When orthorhombic Ba$_{2}$HfOS$_{3}$ in Immm is calculated with MACE-MPA-0 (machine-learned potential) (remark: without LO-TO splitting), the highest Γ-point phonon frequency is 280 cm⁻¹.
We ran rVV10 on CuZnBi in Cmcm (remark: without LO-TO splitting) and found that its highest Γ-point phonon frequency is 208 cm⁻¹.
When orthorhombic Mg$_{3}$Zn$_{2}$ in Immm is calculated with PET-OMat-S (machine-learned potential) (remark: without LO-TO splitting), the highest Γ-point phonon frequency is 275 cm⁻¹.
We ran PBEsol on tetragonal TaNb$_{2}$ in I4/mmm (remark: without LO-TO splitting) and found that its highest Γ-point phonon frequency is 195 cm⁻¹.
When monoclinic SrYAuSe$_{3}$ in P2$_{1}$/m is calculated with PET-OMat-S (machine-learned potential) (remark: without LO-TO splitting), the highest Γ-point phonon frequency is 193 cm⁻¹.
When monoclinic YScFe$_{2}$CGe$_{2}$ in Cm is calculated with MACE-MPA-0 (machine-learned potential) (remark: without LO-TO splitting), the highest Γ-point phonon frequency is 829 cm⁻¹.
When rhombohedral KAcSeTe in R3m is calculated with PBEsol (remark: without LO-TO splitting), the highest Γ-point phonon frequency is 137 cm⁻¹.
When orthorhombic Pd$_{2}$Cu$_{3}$Ga$_{8}$ in Cmmm is calculated with PBEsol (remark: without LO-TO splitting), the highest Γ-point phonon frequency is 236 cm⁻¹.